| compound | symmetry | case | functional | remark | result | lab value |
|---|---|---|---|---|---|---|
| monoclinic NaNiO₂ | - | temperature: 300 | Boltzmann equation in the hybrid HSE06 | - | average phonon broadening relative to mode frequency at room temperature from the BTE with the HSE06 hybrid functional 1.72 %; fractional contribution of the wave-like channel to κph at room temperature (BTE, HSE06 force constants) 1.20 % | - |
| Zr₆N₅ | C2/m, #12 | - | linear response in r2SCAN | - | electron-phonon coupling parameter λel-ph 0.59 | - |
| BiSeCl | Pnma, #62 | - | HSE06+D3 | - | theoretical band gap 2.36 eV | - |
| Sc₃Ni₂ | P4/mbm, #127 | - | r2SCAN+rVV10 | - | mean atomic volume 17.6 Å^3/atom | - |
| BaC4O4 | I4/mcm | window: 120 400 | HSE | with a line 99% as strong at 165 cm⁻¹ | dominant Raman peak position (HSE06, 120–400 cm⁻¹ window) 132 cm^-1 | - |
| ScIn₂ | Cmmm, #65 | - | r²SCAN | - | formation energy -0.47 eV atom⁻¹ | - |
| LiTm2Rh3 | P-3m1 | - | r2SCAN, for the best-conducting or the mean polarisation | above a zero of ε1 at 0.68 eV that is too damped to count | lowest plasmon energy for the most conductive or the average polarisation 11.58 eV | - |
| Fe13Pb2 | P-1 | (011) surface | r²SCAN | - | surface energy σ 1.42 J m⁻² | - |
| Zn₄Ga₂O₇ | P6₃/mmc, #194 | - | HSE | - | theoretical band gap 2.78 eV | - |
| brannerite-type CuV₂O₆ | C2/m, #12 | gap: HSE06, wavelength: 193, period: 100, width: 30, height: 200 | Meep, on r2SCAN with the gap of HSE06 | - | wire-grid polarisation extinction ratio for 193 nm light 43.8 dB; pass-axis transmittance of the wire grid at 193 nm 17 % | - |
| Na₂Si₂O₅ | Pbcn, #60 | - | HSE | - | theoretical lowest direct bandgap 6.40 eV; theoretical density 2.48 g/cm3; E_hull (compound itself excluded from the hull) -16 meV per atom | density = 2.48 g/cm³ (α, high-temperature orthorhombic) |
| In₃GaP₄ | P4̄3m, #215 | - | r2SCAN's bands fitted to HSE06's (with spin-orbit coupling) | - | band-gap energy of the bands employed, from HSE06 with spin-orbit coupling (SOC) 1.55 eV | - |
| orthorhombic CaHfO3 | Pnma | - | Boltzmann equation in r2SCAN | - | off-diagonal share of the lattice thermal conductivity at room temperature from r2SCAN Boltzmann transport 10.14 %; κph anisotropy (most conductive over least conductive direction) at room temperature in r2SCAN 1.17; κ_lat along the lowest-conductivity axis (T = 300 K, r²SCAN) 4.47 W/(m·K); average frequency-normalised phonon broadening at room temperature at the r2SCAN level 2.3 %; average κL at room temperature (BTE, r2SCAN) 4.91 W/(m·K) | - |
| orthorhombic PdS₂(001) surface | - | - | r2SCAN+rVV10 | - | ionization energy 5.08 eV | - |
| GdVB₄ | Pbam, #55 | - | r²SCAN | - | mean atomic volume 10.2 Å^3/atom | - |
| Hf3ZrO8 | P1 | - | r²SCAN | - | mean atomic volume 11.6 Å^3/atom | - |